Computed values

| compound | space group | case | functional | remark | result |
|---|---|---|---|---|---|
| GePbCSn | R3m | - | MACE-MPA-0 (machine-learned potential) | doubtful: it includes the strain energy of another functional's geometry | ΔEf 0.7 eV/atom |
| orthorhombic Hf3Ti4N7 | Immm | - | vdW-DF2 | doubtful: it includes the strain energy of another functional's geometry | ΔEf -1.8 eV/atom |
| 1T-chromium diselenide | - | +0.75% isotropic strain within the (0001) plane | rev-vdW-DF2 | - | net magnetization 0.7 Bohr magnetons per atom |
| monoclinic GeSi2N4 | Cc | - | mBJ | doubtful | hole effective mass (harmonic mean over directions) 1.536 mₑ |